Simulation summary

| compound | symmetry | theory | result |
|---|---|---|---|
| MgCd3SeSTe2 | Pm | DFT (r2SCAN) | volume 30 Å³ per atom |
| RuAl5 | I4/mcm | SevenNet-l3i5 (machine-learned potential) | elastic stiffness constant C44 31.79 GPa; Voigt-Reuss-Hill Poisson ratio ν_VRH 0.374; polycrystalline P-wave velocity 6.064 km/s; transverse wave speed c_T in a polycrystalline solid 2.719 km/s; Debye temperature (elastic) 356.7 K |